brucite-type Ni(OH)2: theory against experiment

### Formation energy
| source | value | notes |
|---|---|---|
| measured | -530 kJ/mol, or -1.1 eV/atom | formation enthalpy |
| measured | -529.7 kJ/mol, or -1.098 eV/atom | formation enthalpy, 298 K |
| r2SCAN+rVV10 | -1.129 eV/atom | calculated |
| r2SCAN+U+rVV10 | -1.158 eV/atom | calculated |
| vdW-DF-C09 | -0.967 eV/atom | calculated |
| DFT (PBE) | -0.83 eV/atom | calculated |
| rev-vdW-DF2 | -0.901 eV/atom | calculated |
| DFT (r2SCAN) | -1.097 eV/atom | calculated |
| hybrid DFT (HSE06) | -1.237 eV/atom | calculated |

### Bulk modulus
| source | value | notes |
|---|---|---|
| measured | 88 GPa | - |
| r2SCAN+U+rVV10 | 73 GPa | calculated |
| rev-vdW-DF2 | 65.39 GPa | calculated |
| vdW-DF-C09 | 86.82 GPa | calculated |
| rVV10 | 67.21 GPa | calculated |
| r2SCAN+rVV10 | 74.38 GPa | calculated |
| LDA+U | 87.03 GPa | calculated |

### Lattice constant c
| source | value | notes |
|---|---|---|
| measured | 4.607 Å | β, powder, battery-grade sample 3, X-ray diffraction |
| r2SCAN+rVV10 | 4.429 Å | calculated |
| rev-vdW-DF2 | 4.445 Å | calculated |
| rVV10 | 4.483 Å | calculated |